Computed values

Crystal, Symmetry, Case, Functional, Remark, Result
MoP, P-6m2, "Zr migration by the vacancy mechanism, on Mo's site, paired with a vacancy of Mo", DFT (r2SCAN), a structure wasn't relaxed in its final electronic state, q_Bader(Zr) at the transition state 1.60 e; Zr magnetic moment at the saddle point 0.03 Bohr magnetons; relaxation volume ΔV_rel at the transition state 11.8 Å^3; d_min(Zr-P) at the TS 2.52 Å; d_min(Zr-Mo) at the TS 3.20 Å
ordered Hf0.5Zr0.5O2, Pc, "lanthanum-on-zirconium substitution next to a scandium-on-hafnium substitution (LaZr–ScHf), polar orthorhombic phase, Hf and Zr in alternate (001) planes, charge 0, atom: Zr with 8 O at 2.00 to 2.47 Å, 3.7 Å from the defect", DFT (r2SCAN), -, QTAIM atomic charge of Zr in the ground state 2.65 e; change in Zr Bader charge relative to the perfect crystal -0.02 e
"Si(100)-(2×1), with one F on each dimer atom", -, "Zr atom (bonded to 4 Cl, and to 2 F of the surface) of intact adsorbed ZrCl4, coverage 0.85 per nm²", r2SCAN on r2SCAN+rVV10 geometries, "at best metastable, as a reacted form is lower", atoms-in-molecules (AIM) charge on Zr in the ground state 2.36 e
orthorhombic Hf0.5Zr0.5O2 capacitor with W(001) electrodes and 6.0 excess oxygen atoms per nm², -, Zr atom (bonded to 7 O at 2.05 to 2.49 Å; 2.3 Å from the defect's centre; 3.0 Å into the orthorhombic Hf0.5Zr0.5O2 from the electrode's outer plane that the polarization points towards) at an O vacancy (2.1 Å into the orthorhombic Hf0.5Zr0.5O2 from the electrode's outer plane that the polarization points towards) in a stack, DFT (r2SCAN), "one small model of the interface; the stack has a lower, rebuilt form", zirconium net charge from Bader partitioning of the ground-state density 2.59 e; occupancy gain of the atom carrying the core hole (states within about ±1 eV of EF) 0.82
hydroxylated m-ZrO2(-111) at a bridging OH coverage of 4.5 nm⁻², -, "Zr atom (in C2H6NZr; bonded to N, and to 4 O of the surface) of the adsorbed product of the step O-H* + (O)2Zr(NMe2)2* → (O)3Zr(NMe2)* + HNMe2 (earlier: Zr(NMe2)4 binds at O-H and loses NMe2 as HNMe2, then the grafted group loses NMe2 as HNMe2 to another O-H), adsorbate coverage of 0.75 per nm²", r2SCAN on r2SCAN+rVV10 geometries, the product may have lower forms, atoms-in-molecules (AIM) charge on Zr in the ground state 2.46 e; Bader charge of Zr with the core hole (hole charge included) 2.47 e; adsorbate Bader electron gain in the core-hole state (overstates charge transfer) 0.65
ZrSi2, Cmcm, C49 structure with c the shortest and b the longest axis, DFT (r2SCAN), -, "net Bader charge of Zr on the site with 10 Si nearest neighbors 1.40 e; net Bader atomic charge of Si, site with 4 Si plus 4 Zr nearest neighbors -0.55 e; net Bader atomic charge of Si, site with 2 Si plus 6 Zr nearest neighbors -0.85 e"
W2C, P-31m, "Zr migration by the vacancy mechanism, on W's site, paired with a vacancy of W", DFT (r2SCAN), -, "Q_Bader(Zr), lowest-energy state 1.64 e; magnetic moment of Zr in the lowest-energy state 0 Bohr magnetons; relaxation volume Ω_rel of the lowest-energy state 1.1 Å^3; d_min(Zr-C) in the lowest-energy configuration 2.19 Å"
an extra Zr atom in amorphous W36Si14N50, -, "relaxed from the largest voids, mean over sites", DFT (r2SCAN), a learned potential made the glass, "Bader partial charge of zirconium at the transition state of the lowest-activation-energy hop 2.12 e; atomic volume of Zr from Bader analysis, saddle point of the easiest hop 13.1 Å^3; m_Zr at the transition state (TS) of the lowest-barrier hop 0 Bohr magnetons; distance from Zr to its nearest atom at the easiest hop's saddle 2.08 Å"